DFT results

Formula	Symmetry	Theory	Refractive index at 589 nm for light polarized at 34° to a	n(589 nm) at 34° from c	Real part of the refractive index at 589 nm with the electric field 22° off the b axis
O8RhTc2	C2/m, no. 12	r2SCAN+rVV10 shifted to the HSE06 gap	2.78	3.28	4.16